Relaxed structures from a DFT study of CoCp2 adsorbed on Co/Si-terminated CoSi(100) precovered with 1.9 (Cp) per nm²

They can include metastable forms and reference structures, such as a clean host or a free molecule. Learned potentials proposed many of the starting structures, and made any amorphous part.

A slab (C25Co65H25Si64, net moment 0.3 μB), relaxed in rev-vdW-DF2 with the first 64 atoms held:
179
Lattice="12.4992 0 0 0 12.4992 0 0 0 27.5" pbc="T T F"
Co 0 2.219 6
Co 6.25 2.219 6
Co 3.125 5.344 6
Co 9.374 5.344 6
Co 0 8.469 6
Co 6.25 8.469 6
Co 3.125 11.594 6
Co 9.374 11.594 6
Si 0.983 0 6.055
Si 7.232 0 6.055
Si 4.107 3.125 6.055
Si 10.357 3.125 6.055
Si 0.983 6.25 6.055
Si 7.232 6.25 6.055
Si 4.107 9.374 6.055
Si 10.357 9.374 6.055
Si 4.687 0.58 6.874
Si 10.937 0.58 6.874
Co 2.468 1.562 6.929
Co 8.718 1.562 6.929
Si 1.562 3.704 6.874
Si 7.812 3.704 6.874
Co 5.593 4.687 6.929
Co 11.842 4.687 6.929
Si 4.687 6.829 6.874
Si 10.937 6.829 6.874
Co 2.468 7.812 6.929
Co 8.718 7.812 6.929
Si 1.562 9.954 6.874
Si 7.812 9.954 6.874
Co 5.593 10.937 6.929
Co 11.842 10.937 6.929
Co 4.687 2.468 8.21
Co 10.937 2.468 8.21
Co 1.562 5.593 8.21
Co 7.812 5.593 8.21
Co 4.687 8.718 8.21
Co 10.937 8.718 8.21
Co 1.562 11.842 8.21
Co 7.812 11.842 8.21
Si 0.58 1.562 8.264
Si 6.829 1.562 8.264
Si 3.704 4.687 8.264
Si 9.954 4.687 8.264
Si 0.58 7.812 8.264
Si 6.829 7.812 8.264
Si 3.704 10.937 8.264
Si 9.954 10.937 8.264
Co 5.344 0 9.138
Co 11.594 0 9.138
Si 3.125 0.983 9.084
Si 9.374 0.983 9.084
Co 2.219 3.125 9.138
Co 8.469 3.125 9.138
Si 0 4.107 9.084
Si 6.25 4.107 9.084
Co 5.344 6.25 9.138
Co 11.594 6.25 9.138
Si 3.125 7.232 9.084
Si 9.374 7.232 9.084
Co 2.219 9.374 9.138
Co 8.469 9.374 9.138
Si 0 10.357 9.084
Si 6.25 10.357 9.084
Co 0.012 2.223 10.421
Co 6.261 2.222 10.421
Co 3.139 5.344 10.415
Co 9.392 5.34 10.424
Co 0.012 8.475 10.425
Co 6.262 8.477 10.42
Co 3.147 11.596 10.418
Co 9.395 11.596 10.418
Si 0.985 0.007 10.488
Si 7.233 0.001 10.49
Si 4.108 3.115 10.493
Si 10.357 3.116 10.495
Si 0.986 6.254 10.492
Si 7.228 6.253 10.483
Si 4.11 9.367 10.495
Si 10.363 9.379 10.489
Si 4.703 0.549 11.348
Si 10.951 0.553 11.345
Co 2.474 1.529 11.316
Co 8.723 1.522 11.318
Si 1.572 3.705 11.273
Si 7.818 3.694 11.279
Co 5.595 4.677 11.338
Co 11.847 4.691 11.33
Si 4.698 6.8 11.346
Si 10.955 6.82 11.324
Co 2.48 7.775 11.315
Co 8.727 7.785 11.28
Si 1.577 9.949 11.28
Si 7.824 9.939 11.291
Co 5.607 10.927 11.348
Co 11.856 10.936 11.345
Co 4.698 2.44 12.589
Co 10.947 2.441 12.592
Co 1.616 5.623 12.609
Co 7.865 5.62 12.59
Co 4.704 8.689 12.589
Co 10.972 8.721 12.601
Co 7.876 11.845 12.595
Co 1.631 11.867 12.593
Si 3.731 4.682 12.84
Si 9.982 4.657 12.837
Si 0.597 7.776 12.835
Si 3.741 10.924 12.837
Si 9.984 10.923 12.834
Si 0.59 1.515 12.857
Si 6.836 1.512 12.861
Si 6.839 7.774 12.863
Co 2.198 3.104 13.341
Co 8.448 3.093 13.346
Co 2.213 9.341 13.348
Si 0.097 3.994 13.402
Si 6.353 3.998 13.436
Si 9.429 7.205 13.409
Co 8.473 9.311 13.389
Si 0.13 10.27 13.447
Si 6.368 10.243 13.459
Si 3.16 0.967 13.578
Si 9.406 0.957 13.579
Co 5.413 6.097 13.551
Co 11.589 6.138 13.58
Si 3.176 7.209 13.605
Co 5.408 12.338 13.567
Co 11.65 12.348 13.567
C 4.52 5.936 15.447
C 4.436 12.174 15.437
C 10.682 12.171 15.439
H 0.744 5.907 15.518
C 3.337 0.688 15.572
C 9.582 0.683 15.579
H 4.358 4.875 15.639
C 12.301 6.436 15.623
C 5.752 6.622 15.637
C 3.417 6.941 15.612
H 4.26 11.114 15.616
H 10.503 11.109 15.612
C 5.667 0.348 15.667
C 11.913 0.347 15.668
H 10.801 4.728 15.688
C 10.984 5.8 15.69
H 6.708 6.134 15.827
H 0.355 12.346 15.893
H 6.605 12.343 15.895
H 2.375 0.38 15.996
H 8.619 0.373 15.999
C 5.361 1.709 16.078
C 11.604 1.707 16.085
C 4.006 1.894 16.08
C 10.248 1.888 16.09
H 2.484 6.625 16.09
C 5.445 7.98 16.061
C 4.09 8.153 16.102
C 12.175 7.756 16.208
H 6.111 2.466 16.313
H 12.356 2.465 16.309
H 3.485 2.831 16.285
H 9.719 2.822 16.294
H 0.479 8.489 16.276
H 6.193 8.744 16.274
H 3.568 9.085 16.326
C 10.107 6.742 16.366
H 9.056 6.568 16.592
C 10.814 7.965 16.579
H 10.394 8.883 16.987
Co 11.633 6.461 17.661
H 1.286 4.715 18.224
H 11.256 3.803 18.558
C 0.465 5.262 18.683
C 11.628 4.781 18.857
C 0.526 6.603 19.178
H 1.401 7.247 19.164
C 10.862 5.831 19.456
H 9.803 5.789 19.698
C 11.727 6.952 19.665
H 11.439 7.912 20.085

A slab (C25Co65H25Si64), relaxed in rev-vdW-DF2 with the first 64 atoms held:
179
Lattice="12.4992 0 0 0 12.4992 0 0 0 27.5" pbc="T T F"
Co 0 2.219 6
Co 6.25 2.219 6
Co 3.125 5.344 6
Co 9.374 5.344 6
Co 0 8.469 6
Co 6.25 8.469 6
Co 3.125 11.594 6
Co 9.374 11.594 6
Si 0.983 0 6.055
Si 7.232 0 6.055
Si 4.107 3.125 6.055
Si 10.357 3.125 6.055
Si 0.983 6.25 6.055
Si 7.232 6.25 6.055
Si 4.107 9.374 6.055
Si 10.357 9.374 6.055
Si 4.687 0.58 6.874
Si 10.937 0.58 6.874
Co 2.468 1.562 6.929
Co 8.718 1.562 6.929
Si 1.562 3.704 6.874
Si 7.812 3.704 6.874
Co 5.593 4.687 6.929
Co 11.842 4.687 6.929
Si 4.687 6.829 6.874
Si 10.937 6.829 6.874
Co 2.468 7.812 6.929
Co 8.718 7.812 6.929
Si 1.562 9.954 6.874
Si 7.812 9.954 6.874
Co 5.593 10.937 6.929
Co 11.842 10.937 6.929
Co 4.687 2.468 8.21
Co 10.937 2.468 8.21
Co 1.562 5.593 8.21
Co 7.812 5.593 8.21
Co 4.687 8.718 8.21
Co 10.937 8.718 8.21
Co 1.562 11.842 8.21
Co 7.812 11.842 8.21
Si 0.58 1.562 8.264
Si 6.829 1.562 8.264
Si 3.704 4.687 8.264
Si 9.954 4.687 8.264
Si 0.58 7.812 8.264
Si 6.829 7.812 8.264
Si 3.704 10.937 8.264
Si 9.954 10.937 8.264
Co 5.344 0 9.138
Co 11.594 0 9.138
Si 3.125 0.983 9.084
Si 9.374 0.983 9.084
Co 2.219 3.125 9.138
Co 8.469 3.125 9.138
Si 0 4.107 9.084
Si 6.25 4.107 9.084
Co 5.344 6.25 9.138
Co 11.594 6.25 9.138
Si 3.125 7.232 9.084
Si 9.374 7.232 9.084
Co 2.219 9.374 9.138
Co 8.469 9.374 9.138
Si 0 10.357 9.084
Si 6.25 10.357 9.084
Co 0.015 2.213 10.422
Co 6.265 2.218 10.415
Co 3.136 5.351 10.425
Co 9.386 5.353 10.418
Co 0.02 8.472 10.418
Co 6.273 8.472 10.416
Co 3.135 11.601 10.421
Co 9.386 11.598 10.421
Si 4.11 3.128 10.49
Si 10.352 3.127 10.485
Si 7.236 6.243 10.493
Si 0.987 6.256 10.489
Si 4.109 9.382 10.487
Si 10.358 9.378 10.491
Si 0.983 12.488 10.497
Si 7.233 12.491 10.494
Si 4.695 0.576 11.277
Si 10.942 0.571 11.28
Co 2.472 1.564 11.344
Co 8.724 1.553 11.34
Si 1.575 3.692 11.321
Si 7.824 3.675 11.344
Co 5.601 4.651 11.31
Co 11.846 4.662 11.279
Si 4.703 6.825 11.279
Si 10.946 6.819 11.291
Co 2.482 7.811 11.344
Co 8.732 7.804 11.348
Si 1.576 9.926 11.348
Si 7.828 9.925 11.348
Co 5.599 10.903 11.314
Co 11.849 10.899 11.318
Co 4.741 2.492 12.603
Co 10.998 2.496 12.599
Co 1.593 5.587 12.596
Co 7.827 5.566 12.585
Co 4.756 8.743 12.589
Co 11 8.729 12.597
Co 1.576 11.81 12.598
Co 7.824 11.815 12.588
Si 0.614 1.525 12.831
Si 6.857 1.552 12.836
Si 3.73 4.653 12.841
Si 0.609 7.801 12.833
Si 6.866 7.8 12.836
Si 9.958 4.657 12.866
Si 3.715 10.887 12.861
Si 9.961 10.891 12.862
Co 5.336 6.218 13.349
Co 5.327 12.473 13.342
Co 11.572 12.476 13.349
Si 3.232 0.872 13.431
Si 9.476 0.879 13.444
Si 0.022 4.1 13.412
Co 11.59 6.201 13.388
Si 3.26 7.143 13.443
Si 9.491 7.126 13.462
Co 2.257 2.996 13.562
Co 8.528 2.978 13.551
Si 6.291 4.083 13.579
Co 2.279 9.209 13.573
Co 8.531 9.219 13.568
Si 0.031 10.338 13.582
Si 6.286 10.338 13.578
H 1.597 2.815 15.04
C 7.597 2.807 15.436
C 1.29 9.022 15.434
C 7.56 9.049 15.44
C 2.533 3.359 15.543
H 7.458 1.743 15.624
C 6.47 3.786 15.574
H 1.817 5.492 15.646
H 1.071 7.967 15.604
H 7.39 7.988 15.619
C 0.223 10.069 15.574
C 6.456 10.057 15.574
C 8.807 3.524 15.655
C 2.544 9.65 15.671
C 8.787 9.731 15.671
H 9.769 3.058 15.862
H 3.464 9.117 15.905
H 9.729 9.233 15.895
H 5.508 3.447 15.966
H 5.492 9.743 15.989
H 11.756 9.791 16.011
C 2.363 4.681 16.127
C 8.457 4.871 16.073
C 7.095 5.009 16.085
C 2.281 11.02 16.083
C 8.473 11.089 16.083
C 0.934 11.255 16.076
C 7.116 11.265 16.083
H 0.451 12.219 16.241
H 11.941 1.997 16.282
H 9.178 5.658 16.301
H 6.542 5.927 16.295
H 3.061 11.749 16.305
H 9.216 11.851 16.318
H 6.589 12.199 16.29
H 3.38 1.516 16.527
C 3.182 2.585 16.585
H 11.607 4.616 16.846
C 12.235 2.493 17.208
C 3.077 4.758 17.359
Co 1.557 3.419 17.5
C 12.063 3.879 17.505
C 3.575 3.449 17.656
H 3.191 5.645 17.979
C 0.449 1.903 18.301
H 0.772 0.866 18.363
H 4.143 3.16 18.538
C 0.124 4.136 18.802
C 0.667 2.915 19.295
H 0.157 5.102 19.299
H 1.187 2.778 20.239

A slab (C25Co65H25Si64, net moment 0.4 μB), relaxed in rev-vdW-DF2 with the first 64 atoms held:
179
Lattice="12.4992 0 0 0 12.4992 0 0 0 27.5" pbc="T T F"
Co 0 2.219 6
Co 6.25 2.219 6
Co 3.125 5.344 6
Co 9.374 5.344 6
Co 0 8.469 6
Co 6.25 8.469 6
Co 3.125 11.594 6
Co 9.374 11.594 6
Si 0.983 0 6.055
Si 7.232 0 6.055
Si 4.107 3.125 6.055
Si 10.357 3.125 6.055
Si 0.983 6.25 6.055
Si 7.232 6.25 6.055
Si 4.107 9.374 6.055
Si 10.357 9.374 6.055
Si 4.687 0.58 6.874
Si 10.937 0.58 6.874
Co 2.468 1.562 6.929
Co 8.718 1.562 6.929
Si 1.562 3.704 6.874
Si 7.812 3.704 6.874
Co 5.593 4.687 6.929
Co 11.842 4.687 6.929
Si 4.687 6.829 6.874
Si 10.937 6.829 6.874
Co 2.468 7.812 6.929
Co 8.718 7.812 6.929
Si 1.562 9.954 6.874
Si 7.812 9.954 6.874
Co 5.593 10.937 6.929
Co 11.842 10.937 6.929
Co 4.687 2.468 8.21
Co 10.937 2.468 8.21
Co 1.562 5.593 8.21
Co 7.812 5.593 8.21
Co 4.687 8.718 8.21
Co 10.937 8.718 8.21
Co 1.562 11.842 8.21
Co 7.812 11.842 8.21
Si 0.58 1.562 8.264
Si 6.829 1.562 8.264
Si 3.704 4.687 8.264
Si 9.954 4.687 8.264
Si 0.58 7.812 8.264
Si 6.829 7.812 8.264
Si 3.704 10.937 8.264
Si 9.954 10.937 8.264
Co 5.344 0 9.138
Co 11.594 0 9.138
Si 3.125 0.983 9.084
Si 9.374 0.983 9.084
Co 2.219 3.125 9.138
Co 8.469 3.125 9.138
Si 0 4.107 9.084
Si 6.25 4.107 9.084
Co 5.344 6.25 9.138
Co 11.594 6.25 9.138
Si 3.125 7.232 9.084
Si 9.374 7.232 9.084
Co 2.219 9.374 9.138
Co 8.469 9.374 9.138
Si 0 10.357 9.084
Si 6.25 10.357 9.084
Co 0.012 2.224 10.424
Co 6.259 2.223 10.421
Co 3.139 5.341 10.419
Co 9.392 5.342 10.425
Co 0.012 8.475 10.427
Co 6.258 8.476 10.419
Co 3.146 11.593 10.421
Co 9.396 11.598 10.417
Si 0.985 0.007 10.486
Si 7.233 0 10.486
Si 4.108 3.116 10.494
Si 10.356 3.117 10.497
Si 7.228 6.249 10.481
Si 0.985 6.253 10.488
Si 4.11 9.369 10.496
Si 10.362 9.379 10.487
Si 4.696 0.556 11.338
Si 10.953 0.556 11.346
Co 2.478 1.526 11.324
Co 8.726 1.522 11.317
Si 1.576 3.694 11.281
Si 7.818 3.697 11.279
Co 5.596 4.683 11.33
Co 11.837 4.69 11.335
Si 4.692 6.807 11.336
Si 10.955 6.819 11.326
Co 2.482 7.774 11.318
Co 8.726 7.785 11.279
Si 1.58 9.941 11.286
Si 7.822 9.941 11.287
Co 5.606 10.932 11.338
Co 11.847 10.936 11.345
Co 4.701 2.448 12.597
Co 10.949 2.447 12.599
Co 1.603 5.608 12.591
Co 7.864 5.622 12.594
Co 4.706 8.698 12.6
Co 10.967 8.721 12.599
Co 7.876 11.847 12.591
Co 1.618 11.855 12.581
Si 6.842 1.512 12.826
Si 3.725 4.685 12.835
Si 0.597 7.774 12.826
Si 6.842 7.772 12.828
Si 3.735 10.931 12.839
Si 9.978 10.921 12.835
Si 0.591 1.511 12.86
Si 9.979 4.66 12.857
Co 2.207 3.087 13.362
Co 8.436 3.098 13.352
Si 0.105 4.005 13.403
Si 6.34 4.016 13.428
Si 9.419 7.207 13.408
Co 2.216 9.329 13.368
Co 8.458 9.315 13.391
Si 0.127 10.273 13.444
Si 6.355 10.261 13.446
Si 3.172 0.937 13.612
Si 9.402 0.954 13.57
Co 5.384 6.135 13.554
Co 11.585 6.153 13.59
Si 3.175 7.182 13.618
Co 5.393 12.379 13.561
Co 11.641 12.355 13.572
C 4.893 0.637 15.433
C 4.897 6.891 15.431
C 10.662 12.193 15.45
C 3.387 0.654 15.59
C 9.544 0.687 15.574
H 5.494 1.534 15.582
H 0.706 6.581 15.565
C 12.134 6.746 15.626
C 3.393 6.893 15.603
H 5.49 7.795 15.575
H 10.501 11.13 15.628
C 11.879 0.396 15.675
C 5.368 5.568 15.665
C 11.114 5.699 15.712
C 5.345 11.809 15.675
H 11.297 4.629 15.765
H 6.395 5.333 15.946
H 0.337 12.43 15.895
H 8.573 0.366 15.969
H 6.366 11.56 15.965
H 2.933 1.498 16.128
C 11.543 1.751 16.078
C 10.184 1.909 16.078
C 4.219 4.761 16.071
C 3.089 5.524 16.062
H 2.942 7.734 16.149
C 4.183 11.016 16.073
C 3.063 11.793 16.053
H 2.084 5.141 16.245
C 11.549 7.957 16.168
H 12.054 8.919 16.226
H 2.053 11.433 16.249
H 12.284 2.521 16.301
H 9.641 2.837 16.271
H 4.261 3.694 16.291
C 9.941 6.309 16.316
H 4.214 9.95 16.304
H 9 5.795 16.505
C 10.181 7.707 16.49
H 9.458 8.442 16.84
Co 11.413 6.609 17.665
H 1.589 6.205 18.49
H 12.371 4.107 18.588
C 0.562 6.234 18.848
C 12.157 5.127 18.899
C 12.365 7.395 19.315
C 10.902 5.606 19.389
H 0.273 8.401 19.376
H 10.001 5.011 19.521
C 11.033 7.005 19.658
H 10.248 7.663 20.022

A slab (C25Co65H25Si64, net moment 0.4 μB), relaxed in rev-vdW-DF2 with the first 64 atoms held:
179
Lattice="12.4992 0 0 0 12.4992 0 0 0 27.5" pbc="T T F"
Co 0 2.219 6
Co 6.25 2.219 6
Co 3.125 5.344 6
Co 9.374 5.344 6
Co 0 8.469 6
Co 6.25 8.469 6
Co 3.125 11.594 6
Co 9.374 11.594 6
Si 0.983 0 6.055
Si 7.232 0 6.055
Si 4.107 3.125 6.055
Si 10.357 3.125 6.055
Si 0.983 6.25 6.055
Si 7.232 6.25 6.055
Si 4.107 9.374 6.055
Si 10.357 9.374 6.055
Si 4.687 0.58 6.874
Si 10.937 0.58 6.874
Co 2.468 1.562 6.929
Co 8.718 1.562 6.929
Si 1.562 3.704 6.874
Si 7.812 3.704 6.874
Co 5.593 4.687 6.929
Co 11.842 4.687 6.929
Si 4.687 6.829 6.874
Si 10.937 6.829 6.874
Co 2.468 7.812 6.929
Co 8.718 7.812 6.929
Si 1.562 9.954 6.874
Si 7.812 9.954 6.874
Co 5.593 10.937 6.929
Co 11.842 10.937 6.929
Co 4.687 2.468 8.21
Co 10.937 2.468 8.21
Co 1.562 5.593 8.21
Co 7.812 5.593 8.21
Co 4.687 8.718 8.21
Co 10.937 8.718 8.21
Co 1.562 11.842 8.21
Co 7.812 11.842 8.21
Si 0.58 1.562 8.264
Si 6.829 1.562 8.264
Si 3.704 4.687 8.264
Si 9.954 4.687 8.264
Si 0.58 7.812 8.264
Si 6.829 7.812 8.264
Si 3.704 10.937 8.264
Si 9.954 10.937 8.264
Co 5.344 0 9.138
Co 11.594 0 9.138
Si 3.125 0.983 9.084
Si 9.374 0.983 9.084
Co 2.219 3.125 9.138
Co 8.469 3.125 9.138
Si 0 4.107 9.084
Si 6.25 4.107 9.084
Co 5.344 6.25 9.138
Co 11.594 6.25 9.138
Si 3.125 7.232 9.084
Si 9.374 7.232 9.084
Co 2.219 9.374 9.138
Co 8.469 9.374 9.138
Si 0 10.357 9.084
Si 6.25 10.357 9.084
Co 0.01 2.223 10.422
Co 6.26 2.213 10.419
Co 3.137 5.339 10.421
Co 9.386 5.346 10.419
Co 0.015 8.477 10.421
Co 6.263 8.48 10.425
Co 3.145 11.596 10.419
Co 9.399 11.6 10.42
Si 0.984 0.003 10.491
Si 7.237 0.01 10.489
Si 4.105 3.11 10.493
Si 10.355 3.116 10.495
Si 0.979 6.254 10.484
Si 7.233 6.251 10.495
Si 4.114 9.38 10.494
Si 10.362 9.369 10.494
Si 4.701 0.554 11.346
Co 2.472 1.524 11.32
Co 8.724 1.536 11.32
Si 1.566 3.695 11.284
Si 7.806 3.704 11.281
Co 5.605 4.661 11.299
Co 11.84 4.679 11.341
Si 4.698 6.823 11.292
Si 10.951 6.803 11.344
Co 2.483 7.781 11.292
Co 8.727 7.778 11.317
Si 1.578 9.939 11.291
Si 7.831 9.955 11.281
Co 5.612 10.937 11.343
Co 11.86 10.929 11.347
Si 10.954 0.553 11.351
Co 4.699 2.445 12.593
Co 10.948 2.443 12.595
Co 1.607 5.616 12.588
Co 7.863 5.627 12.614
Co 4.739 8.734 12.61
Co 10.958 8.692 12.588
Co 1.628 11.845 12.596
Co 7.885 11.879 12.594
Si 3.741 4.658 12.843
Si 9.978 4.677 12.827
Si 3.735 10.926 12.83
Si 9.997 10.936 12.833
Si 0.587 1.514 12.863
Si 6.834 1.531 12.862
Si 0.592 7.767 12.867
Si 6.868 7.799 12.861
Co 8.479 9.352 13.349
Co 2.2 3.097 13.353
Co 8.434 3.116 13.352
Si 0.101 4.006 13.446
Si 6.328 4.052 13.442
Co 5.342 6.195 13.394
Si 3.222 7.175 13.418
Co 2.229 9.3 13.385
Si 6.395 10.286 13.447
Si 0.122 10.242 13.455
Si 3.158 0.961 13.585
Si 9.407 0.981 13.588
Co 11.646 6.107 13.563
Si 9.423 7.204 13.578
Co 5.402 12.35 13.564
Co 11.665 12.337 13.569
C 4.432 12.166 15.436
C 10.69 12.164 15.436
C 10.709 5.951 15.456
C 3.334 0.679 15.578
C 9.598 0.685 15.577
H 10.587 4.884 15.64
C 9.566 6.911 15.587
H 4.248 11.106 15.612
H 10.507 11.104 15.61
C 5.663 0.336 15.673
C 11.926 0.328 15.669
H 2.422 5.404 15.697
C 11.906 6.689 15.671
H 4.93 8.633 15.832
H 2.24 8.668 15.768
H 0.381 6.248 15.877
H 0.362 12.317 15.895
H 6.602 12.329 15.894
H 2.373 0.369 16.001
H 8.636 0.381 16.004
H 5.09 5.468 15.978
H 8.596 6.562 15.959
C 5.359 1.695 16.09
C 11.63 1.69 16.086
C 4.004 1.882 16.09
C 10.276 1.884 16.089
C 11.534 8.034 16.076
C 10.168 8.148 16.088
H 12.385 2.441 16.321
H 6.109 2.452 16.322
H 3.487 2.819 16.296
H 9.76 2.822 16.301
H 12.238 8.842 16.283
H 9.601 9.059 16.288
C 2.95 5.4 16.651
C 2.852 8.725 16.675
C 4.285 8.703 16.709
C 4.375 5.431 16.804
Co 3.547 7.075 17.707
C 2.37 5.399 17.954
C 2.38 8.747 18.019
C 4.699 8.75 18.077
H 1.306 5.417 18.179
C 4.677 5.416 18.199
H 1.338 8.724 18.33
H 5.726 8.729 18.434
H 5.671 5.449 18.639
C 3.438 5.423 18.913
C 3.523 8.749 18.888
H 3.322 5.45 19.993
H 3.495 8.738 19.975

A slab (C25Co65H25Si64), relaxed in rev-vdW-DF2 with the first 64 atoms held:
179
Lattice="12.4992 0 0 0 12.4992 0 0 0 27.5" pbc="T T F"
Co 0 2.219 6
Co 6.25 2.219 6
Co 3.125 5.344 6
Co 9.374 5.344 6
Co 0 8.469 6
Co 6.25 8.469 6
Co 3.125 11.594 6
Co 9.374 11.594 6
Si 0.983 0 6.055
Si 7.232 0 6.055
Si 4.107 3.125 6.055
Si 10.357 3.125 6.055
Si 0.983 6.25 6.055
Si 7.232 6.25 6.055
Si 4.107 9.374 6.055
Si 10.357 9.374 6.055
Si 4.687 0.58 6.874
Si 10.937 0.58 6.874
Co 2.468 1.562 6.929
Co 8.718 1.562 6.929
Si 1.562 3.704 6.874
Si 7.812 3.704 6.874
Co 5.593 4.687 6.929
Co 11.842 4.687 6.929
Si 4.687 6.829 6.874
Si 10.937 6.829 6.874
Co 2.468 7.812 6.929
Co 8.718 7.812 6.929
Si 1.562 9.954 6.874
Si 7.812 9.954 6.874
Co 5.593 10.937 6.929
Co 11.842 10.937 6.929
Co 4.687 2.468 8.21
Co 10.937 2.468 8.21
Co 1.562 5.593 8.21
Co 7.812 5.593 8.21
Co 4.687 8.718 8.21
Co 10.937 8.718 8.21
Co 1.562 11.842 8.21
Co 7.812 11.842 8.21
Si 0.58 1.562 8.264
Si 6.829 1.562 8.264
Si 3.704 4.687 8.264
Si 9.954 4.687 8.264
Si 0.58 7.812 8.264
Si 6.829 7.812 8.264
Si 3.704 10.937 8.264
Si 9.954 10.937 8.264
Co 5.344 0 9.138
Co 11.594 0 9.138
Si 3.125 0.983 9.084
Si 9.374 0.983 9.084
Co 2.219 3.125 9.138
Co 8.469 3.125 9.138
Si 0 4.107 9.084
Si 6.25 4.107 9.084
Co 5.344 6.25 9.138
Co 11.594 6.25 9.138
Si 3.125 7.232 9.084
Si 9.374 7.232 9.084
Co 2.219 9.374 9.138
Co 8.469 9.374 9.138
Si 0 10.357 9.084
Si 6.25 10.357 9.084
Co 0.012 2.222 10.422
Co 6.26 2.223 10.421
Co 3.14 5.341 10.424
Co 9.389 5.343 10.413
Co 0.014 8.477 10.421
Co 6.261 8.475 10.426
Co 3.145 11.596 10.418
Co 9.399 11.597 10.418
Si 0.984 0.002 10.492
Si 7.235 0.008 10.487
Si 4.105 3.117 10.498
Si 10.358 3.114 10.493
Si 0.979 6.253 10.486
Si 7.234 6.251 10.49
Si 4.113 9.38 10.488
Si 10.362 9.368 10.494
Si 4.7 0.555 11.346
Si 10.954 0.55 11.35
Co 2.474 1.524 11.321
Co 8.725 1.531 11.317
Si 1.568 3.697 11.282
Si 7.82 3.704 11.272
Co 5.596 4.686 11.329
Co 11.845 4.677 11.338
Si 4.699 6.821 11.318
Si 10.952 6.801 11.343
Co 2.478 7.784 11.285
Co 8.731 7.774 11.31
Si 1.575 9.938 11.294
Si 7.827 9.951 11.278
Co 5.608 10.94 11.34
Co 11.858 10.928 11.349
Co 4.699 2.444 12.598
Co 10.948 2.44 12.591
Co 1.615 5.622 12.598
Co 7.864 5.62 12.601
Co 4.723 8.728 12.599
Co 10.954 8.69 12.589
Co 1.627 11.845 12.597
Co 7.881 11.869 12.591
Si 9.979 4.677 12.829
Si 6.857 7.784 12.818
Si 3.735 10.924 12.833
Si 9.992 10.925 12.835
Si 0.586 1.511 12.861
Si 6.841 1.512 12.856
Si 3.736 4.661 12.859
Si 0.587 7.774 12.872
Co 2.197 3.097 13.349
Co 8.445 3.104 13.343
Co 8.465 9.344 13.347
Si 0.101 4.003 13.442
Si 6.349 3.998 13.405
Si 3.181 7.207 13.425
Co 2.225 9.31 13.394
Si 6.38 10.272 13.442
Co 5.34 6.178 13.527
Si 0.119 10.242 13.461
Si 3.157 0.96 13.583
Si 9.409 0.968 13.583
Co 11.649 6.101 13.556
Si 9.418 7.201 13.574
Co 5.401 12.344 13.565
Co 11.658 12.337 13.569
H 5.821 5.753 15.159
C 10.712 5.914 15.437
C 4.425 12.159 15.438
C 10.685 12.165 15.439
C 3.348 0.697 15.579
C 9.586 0.679 15.576
H 10.578 4.848 15.617
C 5.141 6.588 15.566
C 9.577 6.887 15.575
H 4.222 11.101 15.606
H 10.51 11.104 15.615
C 5.672 0.305 15.662
C 11.916 0.34 15.67
C 11.917 6.637 15.666
H 0.388 6.183 15.867
H 8.608 6.538 15.948
H 6.629 8.252 15.883
H 0.356 12.336 15.895
H 6.601 12.283 15.889
H 2.384 0.41 16.015
H 8.623 0.37 15.997
C 5.397 1.674 16.068
C 11.61 1.699 16.085
C 4.047 1.891 16.074
C 10.255 1.883 16.088
C 11.557 7.98 16.089
C 10.194 8.11 16.101
H 3.389 5.345 16.244
C 5.703 7.767 16.192
H 6.169 2.418 16.272
H 12.359 2.457 16.321
H 3.552 2.848 16.253
H 9.734 2.819 16.299
H 12.276 8.767 16.319
H 9.64 9.029 16.307
C 3.999 6.237 16.384
H 7.52 4.524 17.143
C 4.795 8.253 17.181
C 3.735 7.299 17.303
Co 5.52 6.438 17.734
H 4.905 9.17 17.756
C 7 5.016 17.963
H 2.89 7.36 17.986
H 5.215 3.697 18.301
H 8.239 6.86 18.309
C 5.782 4.586 18.569
C 7.375 6.256 18.576
C 5.43 5.536 19.59
C 6.419 6.559 19.602
H 4.546 5.491 20.221
H 6.428 7.439 20.239
